Calculated properties

At the r2SCAN level, an O atom occupying a Si lattice site (O_Si) in C40 chromium disilicide (1 in 18) shows a lattice constant a of 4.363 Å, a lattice constant c of 6.325 Å, a mean distance from the doped site to its 10 nearest neighbours of 2.485 Å and a change in volume per atom of 0.314 %.

At the r2SCAN level, a Cd atom occupying an In lattice site (Cd_In) in Mg₂Ni₃In₃ (No. 193) (1 in 12) shows a density of states within about 0.4 eV of the Fermi level of 0.396 states/eV per atom.

At the SCAN level, a (112̄0) slab of AgAlSe₂ (silver aluminum selenide) (No. 156) (7.4 Å film) (remark: doubtful: the cells may differ in a second way, such as a distortion that only some of them made, so their differences needn't come from the stated change) shows a calculated band gap of 2.45 eV. In experiments on bulk AgAlSe2 (chalcopyrite, I-42d), the band gap is 2.55 eV.

According to PBEsol, a neutral Eu monovacancy (V_Eu) in Eu₃B₂O₆ (No. 167) (44-atom cell) has a calculated widest gap near the Fermi level of 0.798 eV and a calculated gap between filled and empty levels of 0.000 eV.

According to MN15, MgZn₅S₅Se (No. 156) has a calculated widest gap near the Fermi level of 4.214 eV and a calculated gap between filled and empty levels of 4.214 eV.

At the vdW-DF level, Ba substituting for K in KAuBr6 (P-1) (1 in 4) (remark: doubtful: it includes the strain energy of another functional's geometry) shows a substitution energy of -2.73 eV.

At the optB86b-vdW level, a two-dimensional (2D) nanosheet of ZrSeTe (No. 186) (1 layer) shows a work function of 5.00 eV.

According to HSE06, Ba₃Ru₂O₇ (No. 139) has a formation energy of -1.99 eV per atom.